Calculated properties

Within r2SCAN with a full core hole, an O atom (neighbours Ga at 1.89 Å (which has 4 O), Zn at 1.95 Å (4 O), In at 2.30 Å (6 O), In at 2.50 Å (5 O); 3.98 Å from the defect) at an O vacancy (charge +2; the missing O was bonded to 3 In and 1 Zn; nearest metals In at 2.1 Å, Zn at 2.2 Å, In at 2.4 Å, In at 2.9 Å and Ga at 3.0 Å) in InGaZnO4 in the amorphous phase (1 eV broadening, energies calibrated against the measured ZnO peak) (remark: such values missed their lab check; a learned potential made the glass) is found to have an O K-edge absorption onset at a cross section of 0.25 Mb of 531.41 eV, a spectral centroid Ec of the oxygen K-edge absorption in the range 528 to 548 eV of 538.51 eV, an oxygen K-edge absorption peak energy (1st of 3 peaks) of 532.7 eV, an absorption peak position E_peak at the O K edge (peak 2 of 3) of 538.2 eV and an energy position of peak 3 of 3 in the O K-edge absorption spectrum of 540.4 eV.